Calculated properties

PbZrSr<sub>2</sub>O<sub>6</sub> in I4/m was studied in SevenNet-0 (machine-learned potential) (remark: without LO-TO splitting), where its highest Γ-point phonon frequency equals 706 cm^-1.
Nb<sub>3</sub>Ta<sub>3</sub>C<sub>2</sub>As<sub>4</sub> in P-3m1 was studied in MACE-MPA-0 (machine-learned potential) (remark: without LO-TO splitting), where its highest Γ-point phonon frequency equals 539 cm^-1.